Simulation summary

Crystal & Space group & Theory & Remark & Result \\
\hline
CdNi$_{2}$TeO$_{6}$ & R3, No. 146 & r2SCAN+U shifted to the HSE06 gap & - & ordinary-ray index of refraction at a wavelength of 589 nm 2.10; n$_{c}$(589 nm) 2.08 \\
SrSnS$_{2}$ & P2$_{1}$/c, No. 14 & r²SCAN & - & r²SCAN energy gap without spin-orbit interaction 1.57 eV \\
Mg$_{3}$Si$_{2}$ & C2/c, No. 15 & r²SCAN & - & formation energy 0.0 eV per atom \\
La6Co2Ga & Immm & r²SCAN & - & reflectivity (450 nm) 59 %; reflectivity (550 nm) 59 %; reflectivity (633 nm) 60 %; reflectivity (650 nm) 61 % \\
Sc$_{4}$AsPTe$_{2}$ & P2/m, No. 10 & r²SCAN & - & Sc 3d PDOS per atom integrated over occupied states 1.9; centroid of the occupied Sc 3d PDOS (E$_{F}$ = 0) -2.92 eV; As 4s PDOS per atom integrated over occupied states 1.6; centroid of the occupied As 4s PDOS (E$_{F}$ = 0) -11.53 eV; As 4p PDOS per atom integrated over occupied states 4.1; centroid of the occupied As 4p PDOS (E$_{F}$ = 0) -3.42 eV \\
Mn$_{2}$GaV$_{2}$Se$_{8}$ & Imm2, No. 44 & HSE06 & - & calculated bandgap energy 0.0 eV \\
Ga2Te2S & Imm2 & r2SCAN+rVV10 & - & barycentre of the filled part of the Te 5p band referenced to the valence band edge E$_{v}$ -2.37 eV; S 3p PDOS per atom integrated over occupied states 4.6; barycentre of the filled part of the S 3p band referenced to the valence band edge E$_{v}$ -2.24 eV \\
Mn4SiO7 & P63 & r2SCAN+U & - & Si–O nearest-neighbor distance 1.63 Å; Mn–O nearest-neighbor distance 1.92 Å \\
Sc$_{2}$Rh$_{3}$Pt$_{3}$ & Pmmm, No. 47 & r²SCAN & - & formation energy -0.9 eV per atom \\
CaHf(PO4)2 & P-3m1 & r2SCAN + SOC & - & valence-band spin-splitting energy 0.00 meV; valence-band spin-splitting coefficient α 0.00 eV Å; conduction-band spin splitting 0.00 meV; conduction band spin splitting parameter α$_{c}$ 0.00 eV Å \\
Ba$_{2}$Ir$_{3}$O$_{8}$ & C2/m, No. 12 & r2SCAN shifted to the HSE06 gap & - & calculated absorption edge offset above E$_{g}$ 0.00 eV; threshold energy for direct absorption of 10 per micrometer 1.48 eV; direct absorption coefficient at 589 nm 38 per μm; ideal solar cell efficiency for a 0.5 μm thick absorber with direct absorption only 33.4 % \\
TiFeRhPt & I$\bar{4}$m2, No. 119 & r²SCAN & - & electronic DOS at the Fermi energy 0.66 per eV per atom \\
MgSi & P2$_{1}$/m, No. 11 & r²SCAN & - & Fermi-level DOS projected onto Si 3p orbitals (per eV per Si atom) 0.24 \\
Mg$_{2}$Cu$_{2}$Ge & C2/c, No. 15 & r²SCAN & - & electric field gradient V$_{zz}$ at Mg -1.10 ×10²¹ V/m²; EFG asymmetry (Mg) 0.93; absolute value of eQV_zz/h at the magnesium nucleus 5.27 MHz; maximum magnesium nuclear quadrupole resonance (NQR) frequency 1.41 MHz; electric field gradient V$_{zz}$ at Cu 3.39 ×10²¹ V/m²; EFG asymmetry (Cu) 0.38 \\
C$_{13}$H$_{15}$BrO$_{3}$ & P2$_{1}$, No. 4 & r2SCAN+rVV10 & - & incompressibility 11 GPa \\
Ag$_{2}$AlSbSe$_{4}$ & P1, No. 1 & r2SCAN+rVV10 shifted to the HSE06 gap & - & calculated absorption edge offset above E$_{g}$ 0.37 eV; threshold energy for direct absorption of 10 per micrometer 2.36 eV; direct absorption coefficient at 589 nm 3.1 per μm; ideal solar cell efficiency for a 0.5 μm thick absorber with direct absorption only 19.9 % \\
LaGeS3 & Pna21 & r²SCAN & - & S 3p PDOS per atom integrated over occupied states 4.6; centroid of the occupied S 3p PDOS (E$_{F}$ = 0) -3.14 eV \\
C$_{15}$H$_{13}$KN$_{2}$OS$_{2}$ & P$\bar{1}$, No. 2 & r2SCAN + SOC & - & valence-band spin-splitting energy 0.00 meV; valence-band spin-splitting coefficient α 0.00 eV Å; conduction-band spin splitting 0.00 meV; conduction band spin splitting parameter α$_{c}$ 0.00 eV Å \\
SrIr$_{2}$Sb$_{2}$ & P2$_{1}$/m, No. 11 & r²SCAN & - & Ir–Sb nearest-neighbor distance 2.63 Å; Sr–Ir nearest-neighbor distance 3.18 Å \\
LaCrAsO & P4/nmm, No. 129 & r²SCAN & - & elastic constant C$_{11}$ 127 GPa; elastic constant C$_{12}$ 54.7 GPa; elastic constant C$_{13}$ 64.0 GPa; elastic constant C$_{33}$ 93.2 GPa; elastic constant C$_{44}$ 43.9 GPa; elastic constant C$_{66}$ 54.0 GPa \\
LaCr6S8 & R-3 & r²SCAN & - & largest spin magnetic moment in an atom-centered sphere 2.89 μB \\
CaScMgIn & F$\bar{4}$3m, No. 216 & r²SCAN & - & incompressibility 47 GPa \\
CoNi$_{2}$Zn$_{3}$ & Cmmm, No. 65 & r²SCAN & - & electric field gradient V$_{zz}$ at Co 0.72 ×10²¹ V/m²; EFG asymmetry (Co) 0.99; absolute value of eQV_zz/h at the cobalt nucleus 7.29 MHz; maximum cobalt nuclear quadrupole resonance (NQR) frequency 1.40 MHz \\
C$_{14}$H$_{22}$N$_{2}$NiO$_{4}$S$_{4}$ & P$\bar{1}$, No. 2 & r2SCAN+rVV10 & - & electric field gradient V$_{zz}$ at N -2.36 ×10²¹ V/m²; EFG asymmetry (N) 0.66; absolute value of eQV_zz/h at the nitrogen nucleus 1.17 MHz; maximum nitrogen nuclear quadrupole resonance (NQR) frequency 1.07 MHz; electric field gradient V$_{zz}$ at Ni -12.3 ×10²¹ V/m²; EFG asymmetry (Ni) 0.05 \\
C$_{16}$H$_{14}$N$_{4}$O$_{5}$ & P$\bar{1}$, No. 2 & r2SCAN+rVV10 shifted to the HSE06 gap & - & principal index of refraction at λ = 589 nm with vibration direction 31° from c 1.77; index of refraction at 589 nm along a principal axis tilted 20° from a 1.85; n(589 nm) at 40° from the b axis 2.07 \\
AcBS$_{3}$ & Pna2$_{1}$, No. 33 & r²SCAN & - & Ac 6d PDOS per atom integrated over occupied states 1.7; Ac 5f PDOS per atom integrated over occupied states 0.4; barycentre of the filled part of the Ac 5f band referenced to the valence band edge E$_{v}$ -2.58 eV; B 2p PDOS per atom integrated over occupied states 2.3; S 3p PDOS per atom integrated over occupied states 4.5; barycentre of the filled part of the S 3p band referenced to the valence band edge E$_{v}$ -2.01 eV \\
B2 dysprosium monoantimonide & - & r2SCAN+rVV10 & elastically unstable & elastic constant C$_{11}$ 92.7 GPa; elastic constant C$_{12}$ 61.8 GPa; elastic constant C$_{44}$ -39.3 GPa \\
HgSnGeO$_{5}$ & C2/c, No. 15 & r²SCAN & - & effective hole mass along a direction tilted 5° from the normal to the b–c plane 3.4 m_e; hole effective mass along the b axis 7.8 m_e; hole eff. mass (5° from c) 8.3 m_e \\
TbBe$_{13}$ & Fm$\bar{3}$c, No. 226 & r²SCAN & - & electronic DOS at the Fermi energy 0.18 per eV per atom \\
Sc$_{4}$Cu$_{2}$AuZn & R$\bar{3}$m, No. 166 & r²SCAN & - & G 44.1 GPa; Young's modulus of elasticity 115 GPa; Poisson's coefficient ν 0.30; mass density 6.57 g/cm3; inverse volume compressibility 96.2 GPa; A$_{U}$ 0.61 \\
Fr$_{2}$AgSbBr$_{6}$ & Fm$\bar{3}$m, No. 225 & r2SCAN+rVV10 & - & mean Fr Bader volume 43.6 Å³; mean Ag Bader volume 18.9 Å³; mean Sb Bader volume 20.1 Å³; mean Br Bader volume 37.0 Å³ \\
Ba$_{3}$FeSbO$_{7}$ & I4mm, No. 107 & r2SCAN+U & - & electric field gradient V$_{zz}$ at Fe 4.80 ×10²¹ V/m²; EFG asymmetry (Fe) 0.00; electric field gradient V$_{zz}$ at Sb -22.1 ×10²¹ V/m²; EFG asymmetry (Sb) 0.00; absolute value of eQV_zz/h at the antimony nucleus 290 MHz; maximum antimony nuclear quadrupole resonance (NQR) frequency 87.1 MHz \\